DFT results

[rev-vdW-DF2] AbBcBbA BcCaCcB to AbBcBbA CaAbAaC sliding transition of a parallel WSi2N4 bilayer, under 4 GPa of vertical compressive stress, atomic planes lettered upward, capitals mark anions (remark: the same calculation in r2SCAN+rVV10 missed its lab check): FK-model width of a shear domain boundary = 5.03 nm
[r2SCAN molecular dynamics] hydroxylated monoclinic HfO2(-111), with 2.3 terminal OH and 2.3 bridging OH per nm², after adding 6.1 HF per nm², one impact of a neutral 25 eV Ar atom, incident along the normal, aimed at a point 0.1 Å from the highest Hf atom, on a line that passes 1.56 Å from H 0.9 Å above the top and 1.62 Å from H 0.8 Å above the top, slab at 0 K, depths below the host's highest atom, negative above it (remark: one trajectory, not a mean): projectile depth at 1.2 fs = -3.43 Å, projectile depth at 7.1 fs = -2.78 Å, projectile depth at 13 fs = -2.14 Å, projectile depth at 19 fs = -1.52 Å, projectile depth at 22.9 fs = -1.19 Å, projectile depth at 28.7 fs = -0.85 Å